formula	case	functional	remark	NQCC C_Q for Ga-71 [MHz]	asymmetry parameter of the nuclear quadrupole interaction
non-crystalline Ga₂O₃	Ga atom (neighbours O at 1.84, 1.89, 1.94, 2.00 and 2.05 Å; nearest metal Ga at 3.04 Å; 2.52 Å from the defect) at interstitial H (charge +1; as a hydroxyl; nearest metals Ga at 2.4 Å, Ga at 2.5 Å, Ga at 3.0 Å, Ga at 3.1 Å and Ga at 3.2 Å)	LAK on r2SCAN geometries	such values missed their lab check; a learned potential made the glass	-12.0	0.78